Calculated properties

Calculations on trigonal AgMgNaTe2 [P3m1] with HSE06 hybrid DFT yield a calculated minimum vertical gap between the valence and conduction bands of 1.72 eV. With HSE06 hybrid DFT, we obtain for YbCl2 [Pnnm] a calculated electronic band gap of 3.4 eV. With optB86b-vdW, we obtain for orthorhombic BiBr2F [Cmcm] a magnetic moment of 0.0 μB/atom. With r2SCAN+rVV10, from the Fermi surface, we obtain for tetragonal B4Ir2NdOs2 [P-4] a mean plasma energy ħω_p of 2.40 eV.